Calculated properties

At the LAK on r2SCAN geometries level, a Zn atom (neighbours O at 1.91, 1.96, 1.98 and 2.19 Å; nearest metal Zn at 2.87 Å; 4.74 Å from the defect) at an O vacancy holding one H (charge 0; as H on metal; the missing O was bonded to 1 Ga and 3 Zn; nearest metals Zn at 1.6 Å, Ga at 1.9 Å, Zn at 2.3 Å, Zn at 2.3 Å and Ga at 3.2 Å) in amorphous Ga-Zn-O with Ga:Zn = 1:5 (remark: not checked against measurements; a learned potential made the glass; it may ionize in a larger cell; the isotropic part lacks core polarization; this form is never the stable one in HSE06) shows an isotropic ⁶⁷Zn hyperfine coupling of 10.8 MHz, a principal ⁶⁷Zn hyperfine value (smallest in size) of 10.2 MHz, a principal ⁶⁷Zn hyperfine value (middle in size) of 10.9 MHz and a principal ⁶⁷Zn hyperfine value (largest in size) of 11.4 MHz.
According to CCSD(T)//ωB97X-D3(BJ), the formation of Ir(CO)3 and SiH3Cl from IrCl(CO)3 and SiH3 via gas-phase abstraction (remark: the same calculation in ωB97M-V missed its lab check on activation energies; strong spin-orbit coupling is left out; its basis overbinds saddles with such heavy atoms, so the barrier is probably too low) has an activation enthalpy at 298 K (from separated reactants, doublet path) of -47.8 kJ/mol.
According to r²SCAN, a complex of a hydrogen interstitial defect and silicon-site aluminum in 3C-SiC (3C polytype, charge 0, Cs symmetry, atom: the defect's H, with 1 C and 1 Al as neighbours) has a bond angle C-H-Al of 110 degrees.
At the HSE06 level, Y on Hf's site in HfSiO4 [I41/amd] (charge 0, spin 1/2, about C1 symmetry, nucleus: Hf with 8 O at 2.04 to 2.29 Å, 2.11 Å from the atom with the most spin) (remark: the defect's images may have set the spin's place) shows a net spin on the atom (in its Voronoi cell) of -0.013 electrons, a net s spin on the atom (in its PAW sphere) of -0.001 electrons, a net p spin on the atom (in its PAW sphere) of -0.001 electrons and a net d spin on the atom (in its PAW sphere) of -0.013 electrons.
According to HSE06, Ca on Ga's site next to Fe on Ga's site in wurtzite GaN [P63mc] (charge +1, spin 5/2, about Cs symmetry, nucleus: Ga with 4 N at 1.92 to 1.97 Å, 6.24 Å from the atom with the most spin, mean of 2 alike) (remark: the ground state is unsure; the isotropic part lacks core polarization) has an isotropic ⁶⁹Ga hyperfine coupling a of -18.9 MHz and an axial ⁶⁹Ga hyperfine coupling b (A∥ = a + 2b) of 0.34 MHz.
According to CCSD(T)//ωB97X-D3(BJ), the gas-phase dissociation PGMEA → CH3CHOC(O)CH3 + CH2OMe (parent molecule: 1-methoxy-2-propyl acetate) (remark: not checked against measurements) has a bond dissociation energy at 0 K of 3.65 eV.
According to r²SCAN, an ordered alloy with N on 1 of 8 As sites in GaAs [F-43m] (cell formula Ga8As7N, SG F-43m, charge 0, tensile axis [111], other σ_ij = 0) (remark: the structure may change to another form before the highest stress) has a true tensile stress (at 20.3% tensile strain) of 10.4 GPa and a true tensile stress (at 21.6% tensile strain) of 9.98 GPa.
According to LAK on r2SCAN geometries, an O atom (bonded to 2 In and 1 Ga; 3.36 Å from the defect) at an O vacancy with one H 2.2 Å away (charge -1; as H on metal; the missing O was bonded to 4 In; the metals nearest to the vacant site are In at 1.8 Å, In at 2.0 Å, In at 2.4 Å, In at 2.6 Å and In at 3.7 Å) in amorphous 3:1:1 indium-gallium-zinc oxide (remark: such values missed their lab check; a learned potential made the glass; it may ionize in a larger cell; metals trap two of the electrons, and in HSE06 such forms are almost never as stable as charge +1) has a quadrupole coupling C_Q of ¹⁷O of 4.80 MHz.
At the r2SCAN on HSE06 geometries level, a complex of aluminum-site zirconium and aluminum-site lanthanum in sapphire (Al2O3) (charge -1, spin 1, about C1 symmetry, nucleus: Zr with 6 O at 2.08 to 2.24 Å, part of the defect and with the most spin) (remark: not checked against measurements) shows a quadrupole coupling eQVzz/h of ⁹¹Zr of -37.7 MHz.
According to HISS, a complex of a fluorine interstitial defect and substitutional sulfur in diamond-cubic Ge (total spin moment of 1 μB in the 0 charge state and 0 μB in the -1 charge state) (remark: one charge is never the lowest (negative U); it has rearranged away from the named sites; such values missed their lab check) has a relaxation energy (charge 0, from the geometry of charge -1) of 0.51 eV.
According to r2SCAN+rVV10, oxygen vacancy near the SiO2/Si(001) interface (0.0 Å into the Si from interface 1, total charge 0, reaction: among the atoms of Si-Si + HCl, a step that breaks Si-Si and Cl-H and forms Si-H, Si-H and Si-Cl) (remark: one path at one site in one model; not checked against measurements) has a reaction energy (final less initial state) of 0.56 eV.
At the ωB97M-V/C-PCM//B3LYP-D4 level, the breaking of the silicon-silicon bond in SiF3-SiH(SiH3)2 (a molecular model of silicon) by the OH⁻ ion in water (associative attack at 1 molar etchant, with 3 more water molecules included explicitly) (remark: this method missed its lab check; in ωB97M-V/SMD it lies below a neighboring minimum, so is no barrier from that side) shows a Gibbs energy of the third transition state relative to the separated reactants (H transfer, 25 °C) of -39.6 kJ/mol and a Gibbs energy of the fourth transition state relative to the separated reactants (H transfer, 25 °C) of -29.2 kJ/mol.
According to r2SCAN+rVV10, an interfacial O-vacancy–NH complex at the a-HfO2/1L-WS2 interface (in the amorphous HfO2, 1.1 Å away from interface 1) (remark: one site in one model; shallow levels aren't counted; the passivant doesn't stay bonded at the defect) has a stable charge with the Fermi level at the VBM of monolayer WS2 of 2 e and a stable charge with the Fermi level at the CBM of monolayer WS2 of 0.00 e.
According to PBEsol, the band of the Si-N stretch of NH2 bonded to Si (mixed with the motion of the slab's own bonds; one mode per cell) at the reacting site after the step N-HfCl2(NH2)* + NH3 → N-HfCl(NH2)2* + HCl (earlier: HfCl4 binds at N-H and loses Cl as HCl, then NH3 replaces the grafted group's Cl with NH2, releasing HCl) on β-Si3N4(0001) with NH2 and NH coverages of 6.0 and 6.0 nm⁻² (supercell cross-section 1.5 nm²) (remark: not checked against measurements; the product may have lower forms; less sure, as it couples to atoms that were held) has an infrared intensity (per cell, field normal to the surface) of 0.0 km/mol.
At the HSE06 on r2SCAN geometries level, a Ga atom (bonded to 4 O; 3.12 Å from the defect) at an O vacancy holding one H (charge -1; as H on metal; the missing O was bonded to 2 In and 1 Ga; nearest metals In at 1.6 Å, Ga at 1.8 Å, In at 2.5 Å, Ga at 3.1 Å and Ga at 3.3 Å) in amorphous In-Ga-O with In:Ga = 1:2 (remark: such values missed their lab check; a learned potential made the glass; metals trap two of the electrons, and in HSE06 such forms are almost never as stable as charge +1) shows a quadrupole coupling C_Q of ⁷¹Ga of 23.3 MHz.
According to transition-state theory on RPBE with r2SCAN+rVV10's prefactor, a cobalt adatom on silver (110) (remark: the same calculation in r2SCAN+rVV10 missed its lab check on barriers; the adatom is metastable, as it's lower once it enters or rearranges the surface) has a rate per path of hopping in the easiest direction (25 °C) of 5.9e+07 s⁻¹, a rate per path of hopping in the easiest direction (100 °C) of 5e+08 s⁻¹, a rate per path of hopping in the easiest direction (250 °C) of 5.7e+09 s⁻¹ and a rate per path of hopping in the easiest direction (400 °C) of 2.2e+10 s⁻¹.
At the HSE06 on r2SCAN geometries level, an O atom (bonded to 4 Zn; 3.72 Å from the defect) at an O vacancy (charge +2; the missing O was bonded to 3 Ga; nearest metals Ga at 1.8 Å, Ga at 1.8 Å, Ga at 2.3 Å, Zn at 3.3 Å and Zn at 3.4 Å) in amorphous Ga-Zn-O with Ga:Zn = 1:1 (remark: such values missed their lab check; a learned potential made the glass; includes a lasting rearrangement of the glass) shows a quadrupole coupling C_Q of ¹⁷O of 2.96 MHz.
At the harmonic transition-state theory on r2SCAN+rVV10//rev-vdW-DF2 level, the reaction Al(CH3CH(CH2)CH3)3Cl* + Cu* → Al(CH3CH(CH2)CH3)2Cl* + Cu(CH3CH(CH2)CH3)* on Al/Cu-terminated η2-CuAl(001) (axes b < c < a) (remark: the same calculation in rev-vdW-DF2 missed its lab check on barriers; only an estimate, as no saddle converged) shows a log10 of the forward rate constant in s⁻¹ (200 °C, per site at unit coverages) of 7.0, a log10 of the forward rate constant in s⁻¹ (300 °C, per site at unit coverages) of 8.1, a log10 of the forward rate constant in s⁻¹ (400 °C, per site at unit coverages) of 8.9 and a log10 of the backward rate constant in s⁻¹ (300 °C, per site at unit coverages) of -1.7.
At the r²SCAN level, B substitutional for Si at the C11b WSi2 (211) twin boundary (solute swapped for a Si atom 2.5 Å from the plane of the boundary, one per 0.85 nm² of boundary area) (remark: not checked against measurements) shows a segregation energy from a substitutional site in bulk WSi2 (negative if bound) of 0.11 eV.
According to HSE06 on r2SCAN geometries, a recoiling Mo atom in MoS2 (2H, bonded to 6 S, 150-atom periodic cell, 0 K, lattice optimised with r2SCAN+rVV10, four-index PKA direction [-1 0.5 0.5 0.29], 24° from the closest bond, path 1.0 Å from the S atom lying 2.2 Å ahead, E_R = 20.6 eV (single run)) (remark: not checked against measurements) has a potential energy over the perfect crystal's (at the trajectory's highest frame) of 17.13 eV.
According to HSE06-D3(BJ)//r2SCAN+rVV10 with a CCSD(T) cluster correction, the reaction O-Sn(tBu)(NMe2)2* + H2O → O-Sn(tBu)(NMe2)(OH)* + HNMe2 (co-reactant's ligand exchange; following O-H* + Sn(tBu)(NMe2)3 → O-Sn(tBu)(NMe2)2* + HNMe2; the grafted Sn is bonded to one O of the surface) on α-cristobalite SiO2(101) with 4.9 single silanols per nm² (1.63 nm² cell) (remark: r2SCAN+rVV10 missed its lab check on barriers) has an activation barrier (from the adsorbed state) of 0.40 eV, a transition-state energy (relative to the separated reactants) of -0.27 eV, a reverse barrier (from the adsorbed products) of 0.31 eV and an overall barrier (largest rise from any state to a later one, desorption included) of 0.67 eV.
At the HSE06 on r2SCAN geometries level, cubic In2O3 (Ia-3) doped with 1.9×10²¹ cm⁻³ P (6.25% of the In sites) (neutral dopants periodically arranged on sites of symmetry 2 with 6-fold oxygen coordination, undoped lattice constants from r2SCAN, SOC omitted) (remark: this method missed its lab check; the host is distorted throughout the cell; its carriers just fill a band of the ordered array, and might be free in a random alloy) shows a theoretical change in the band gap on doping (between the host-like band edges) of -0.319 eV.
According to harmonic transition-state theory on RPBE//rev-vdW-DF2, the reaction Co(tmeda)Cl2* → Co(CH3N(CH3)CH2CHN(CH3)CH3)Cl2* + H* on Si-terminated CoSi2(111) precovered with 6.1 I per nm² (1.49 nm² cell, tmeda: tetramethylethylenediamine) (remark: an adsorbed state may be short-lived; the barrier may be too high, as the path starts above the reactants' lowest state; the layer rearranges into a higher form than its reference, and a lower one may exist; the search may have missed a lower arrangement of the layer; may be too fast, as any rise to the separated fragments isn't counted; the reactant is unbound in this method, so this means little) has a log10 of the forward rate constant in s⁻¹ (200 °C) of -23.4, a log10 of the forward rate constant in s⁻¹ (300 °C) of -17.0 and a log10 of the forward rate constant in s⁻¹ (400 °C) of -12.5.
According to BEEF-vdW on rescaled rev-vdW-DF2 geometries, diffusion of subsurface H toward the Ru(10-11) surface (H coverage 15.1 nm⁻² (10 per cell), least strongly bound atom, lowest-energy site at depth 2.15–4.3 Å → lowest-energy subsurface site at depth ≤ 2.15 Å, others stay on the surface) (remark: not checked against measurements; not the effective barrier, as the route passes a lower minimum that would trap the atom) has an energy of the saddle point relative to the starting site (without zero-point energy) of 0.55 eV.
At the r2SCAN ΔSCF on r2SCAN+rVV10 geometries level, a C atom (bonded to 3 H and Si; one of 3 alike) of intact adsorbed SiMe3Cl on clean Cu(100) (surface concentration Γ = 0.99 nm⁻²) (remark: not checked against measurements) shows an initial-state part of the C 1s shift (relative to C bonded to 3 H and Si in gaseous SiMe3Cl, after adding the adsorbate-free surface's work function) of 0.88 eV.
According to HSE06, a complex of nitrogen-site sulfur and aluminum-site boron in w-AlN (most stable configuration of each charge state) (remark: not checked against measurements) has a relaxation volume (charge +1, Fermi level at the valence band top) of 1.9 Å³, a relaxation volume (charge +1, Fermi level at the conduction band bottom) of 8.9 Å³, a slope of the formation energy with tensile biaxial strain in the (001) plane (charge +1, Fermi level at the valence band top) of 49 meV/%, a slope of the formation energy with tensile strain under uniaxial stress along [100] (charge +1, Fermi level at the valence band top, minimum over orientations) of -2 meV/% and a slope of the formation energy with tensile strain under uniaxial stress along [100] (charge +1, Fermi level at the valence band top, maximum over orientations) of 57 meV/%.
According to B3LYP-D4/C-PCM, the second transition state in the aqueous cleavage of the Si-O bond of Si(OSiH3)3-OSiH3 (a cluster model of SiO2) by HO2⁻ (keeping its O-O bond) (3 further explicit waters, etchant at 1 mol/L, associative path; at this point: Si-O breaks and H transfer) has a Si-O distance (bond to the leaving group) of 2.451 Å and a magnitude of the imaginary frequency of 137 cm-1.
At the LAK on r2SCAN geometries level, an In atom (with a share of the trapped electrons; neighbours O at 2.17, 2.19, 2.19 and 2.36 Å; nearest metal In at 2.88 Å; 2.01 Å from the defect) at an O vacancy holding one H (charge -1; as H on metal; the missing O was bonded to 3 In; nearest metals In at 1.9 Å, In at 2.0 Å, In at 2.4 Å, In at 3.0 Å and Ga at 3.5 Å) in amorphous In-Ga-Zn oxide (In:Ga:Zn = 3:2:1) (remark: such values missed their lab check, which had only other elements; a learned potential made the glass; metals trap two of the electrons, and in HSE06 such forms are almost never as stable as charge +1) shows a quadrupole coupling C_Q of ¹¹⁵In of -250 MHz and a field-gradient asymmetry η of 0.67.
At the HSE06 level, a complex of oxygen-site nitrogen and oxygen-site chlorine in monoclinic ZrO2 [P21/c] (charge +3, spin 1/2, on the O site with 3 Zr at a mean 2.09 Å and the O site with 3 Zr at a mean 2.09 Å, about C1 symmetry, nucleus: Cl with 4 Zr at 2.45 to 2.97 Å and 3 O at 2.62 to 2.80 Å, part of the defect, 2.99 Å from the atom with the most spin) (remark: the isotropic part lacks core polarization; in a test radical the isotropic part was over 25% off the all-electron value) shows an isotropic ³⁵Cl hyperfine coupling a of 4.07 MHz and an axial ³⁵Cl hyperfine coupling b (A∥ = a + 2b) of 1.26 MHz.
At the r2SCAN+rVV10 level, the reaction Ga(C2H5)2* → GaC2H5* + H* + C2H4(g) (β-hydride elimination; the group's β H atom goes to a surface Ge atom that is three or more bonds from its site) at the two atoms of one dimer (Ge-Ga(C2H5)2 and Ge-H) on otherwise clean Si(001)-2×1, with its top layer of Ge (2.36 nm² cell) (remark: the surface rearranged as it relaxed) shows a zero-point correction to the activation barrier of -0.13 eV and a zero-point correction to the reaction energy (to the separated products) of -0.15 eV.
According to LAK on r2SCAN geometries, a Zn atom (bonded to 4 O; 3.55 Å from the defect) at an O vacancy (charge 0; the missing O was bonded to 3 In and 1 Zn; nearest metals In at 1.7 Å, Zn at 1.8 Å, In at 2.1 Å, In at 2.6 Å and Zn at 3.5 Å) in amorphous In-Ga-Zn oxide (In:Ga:Zn = 2:1:2) (remark: such values missed their lab check; a learned potential made the glass) has a quadrupole coupling C_Q of ⁶⁷Zn of 16.4 MHz.
At the harmonic transition-state theory on r2SCAN+rVV10//rev-vdW-DF2 level, the reaction Sc(MeCp)3* → Sc(cyclo[C(CH2)CHCHCHCH])(MeCp)2* + H* on Al/Sc-terminated Al3Sc(111) precovered with 3.4 C2H5 per nm² (cell cross-section 2.03 nm^2) (remark: the same calculation in rev-vdW-DF2 missed its lab check on clean surfaces' barriers; the surface itself rearranges; the layer rearranges into a higher form than its reference, and a lower one may exist; may be too fast, as any rise to the separated fragments isn't counted) shows a log10 of the forward rate constant in s⁻¹ (200 °C) of 2.2, a log10 of the forward rate constant in s⁻¹ (300 °C) of 3.9 and a log10 of the forward rate constant in s⁻¹ (400 °C) of 5.1.